Calculated properties

2H-MoS<sub>2</sub>, Co<sub>Mo</sub>
functional: DD-RSH-CAM
remark: this method missed its lab check
q<sub>max</sub> (stable charge states): 0.00 e
lowest stable charge state: -2 e

non-crystalline Ga-Zn oxide of metal composition Ga:Zn = 1:2, Zn atom (neighbours O at 1.92, 1.93 and 1.93 Å; nearest metal Zn at 2.91 Å; 2.05 Å from the defect) at an O vacancy (charge +1; the missing O was bonded to 4 Zn; nearest metals Zn at 1.8 Å, Zn at 2.0 Å, Zn at 2.1 Å, Ga at 2.9 Å and Zn at 3.0 Å)
functional: r²SCAN
remark: a learned potential made the glass; this form is never the stable one in HSE06
s-like net spin within the atom's PAW radius: 0.013 electrons
p-projected spin density integrated over the atomic PAW sphere: 0.016 electrons
local d spin magnetization in the PAW sphere: 0.006 electrons

TiN in Fm-3m, Fe migration by the vacancy mechanism, on N's site, paired with a vacancy of N
functional: RPBE on r2SCAN geometries
remark: the same calculation in r2SCAN missed its lab check
E<sub>a</sub> for diffusion at constant c<sub>v</sub>: 2.08 eV

Co(CO)<sub>4</sub>/CoAl(110) with mixed Al/Co termination
functional: rev-vdW-DF2
remark: this method missed its lab check; some starts fell apart, so it may be short-lived
adsorption energy (negative values indicate binding): -3.90 eV
ΔE<sub>f</sub> [Co(s), CH<sub>4</sub>(g), H<sub>2</sub>O(g), H<sub>2</sub>(g) reference]: 4.74 eV

H interstitial at the Σ11 (113)/[1-10] symmetric tilt GB in CoSi<sub>2</sub> (fluorite structure), one solute atom per 0.94 nm²
functional: RPBE
remark: not checked against measurements
E<sub>seg</sub>,min (bulk interstitial reference in CoSi<sub>2</sub>, negative = bound): -0.48 eV

gas-phase reaction Al(N(CH3)2)2(CH3O) → AlH(N(CH3)2)(CH3O) + CH3NCH2
functional: transition-state theory on ωB97M(2)//PBE0-D3(BJ) with Lindemann falloff
remark: the same calculation in ωB97M-V missed its lab check on main-group rates
log10 of the rate constant in s⁻¹ at 300 °C in 100 Pa of N<sub>2</sub>: -3.7

bare Pt(111) surface, aniline adsorbed, 1.07 nm² cell
functional: optB88-vdW//r2SCAN+rVV10
remark: not checked against measurements; its electronic state is in doubt
adsorption energy of the intact molecule, negative when bound: -2.00 eV

beta-ZrSi in Cmcm, r2SCAN structure, axes c < a < b
functional: r2SCAN+SOC + Boltzmann transport with a constant relaxation time
remark: the same calculation in r2SCAN missed its lab check on Hall coefficients for a constant mean free path; a component's sign depends on the scattering that is assumed
ordinary low-field Hall coefficient R<sub>H</sub> for B ∥ a at 295 K (negative for electrons): -10.8 ×10⁻¹⁰ m³/C
ordinary Hall effect (OHE) coefficient in a weak b-axis magnetic field at 295 K (negative for electrons): -1.91 ×10⁻¹⁰ m³/C
low-field ordinary R<sub>H</sub> (295 K, H ∥ c): -21.0 ×10⁻¹⁰ m³/C
ordinary R<sub>H</sub> at 295 K (low-field limit, directional average, negative if electron-like): -11.2 ×10⁻¹⁰ m³/C